Task: estimate the GGA-PBEsol result for orthorhombic MgCd$_{5}$S$_{6}$ in No. 21.
Answer: mean atomic volume 24.3 Å³/atom

Q: What does PET-MAD-S 1.6 (machine-learned potential) give for tetragonal ordered Mg$_{0.5}$Zn$_{0.5}$Cl$_{2}$ in No. 82?
A: The mean atomic volume is 27.7 Å³/atom.

Task: estimate the r2SCAN+SOC result for rhombohedral Mo$_{2}$O$_{3}$ in No. 167.
Answer: mean atomic volume 10.5 Å³/atom

Q: What does rVV10 give for trigonal GaAlSeS in No. 156?
A: The mean atomic volume is 23.9 Å³/atom.

Q: What does r2SCAN+D3(BJ)-ATM give for Cs2ScLuS4 in P-3m1?
A: The mean atomic volume is 26.5 Å³/atom.

Task: estimate the HSEsol+SOC result for orthorhombic TiNb$_{3}$B$_{4}$ in No. 25.
Answer: mean atomic volume 10.9 Å³/atom

Q: What does SevenNet-l3i5 (machine-learned potential) give for monoclinic Sc$_{8}$LiMg$_{3}$ in No. 8?
A: The mean atomic volume is 23.8 Å³/atom.

Q: What does GFN1-xTB (tight binding) give for tetragonal B$_{2}$NP in No. 115 (at a pressure of 4 GPa)?
A: The mean atomic volume is 8.6 Å³/atom.